First-principles data

With PBE, we obtain for a two-dimensional crystal of Al4 Nb1 Ta3 Te16 a calculated Eg of 0.00 eV.
With r2SCAN, we obtain for the neutral point defect W_Mo in ordered W0.5Mo0.5B2 (R3m) (24-atom cell, from the pure elements) (remark: doubtful: it includes the strain energy of another functional's geometry) a formation enthalpy of 0.34 eV.
Calculations on the Ni1 Si1 V1(110) surface (F-43m) (7.8 Å film) with PBE yield an E_vac − E_VBM of 4.79 eV.
Calculations on the point defect C_N in Mo1 N2 Ta1 (P-3m1) (12.5% C) with PBE yield a density of states within about 0.4 eV of the Fermi energy of 0.362 states/eV per atom.